- CuZr (space group P2₁/m, no. 11): r²SCAN bulk modulus B 125 GPa [expt.: CuZr (amorphous): bulk modulus = 121.5 GPa (ultrasonic velocity)]
- MnPd₅ (space group P6̄2m, no. 189): r²SCAN magnetic moment per atom 0.93 μB per atom
- Ta4C5 (space group I4/m): r²SCAN ΔH_f -0.23 eV atom⁻¹
- BaGaSi (space group P6̄m2, no. 187): r²SCAN average energy of a set of vacancies 1.59 eV
- AuLa (space group Pnma, no. 62): r²SCAN bulk modulus B 71 GPa
- As₈Ca₃O₃₂ZnZr₄ (space group I4̄2m, no. 121): B3LYP mean atomic volume 12.4 A^3/atom
- Ga₃Gd (space group P6₃/mmc, no. 194): r²SCAN D_calc 7.81 g/cm3, decomposition energy (negative if stable) -5 meV/atom, cohesive energy E_c 3.71 eV atom⁻¹, Fermi-level density of states 0.23 per eV per atom
- Al₃CoHf₂ (space group P6₃/mmc, no. 194): r²SCAN modulus of rigidity 105 GPa, modulus of elasticity 252 GPa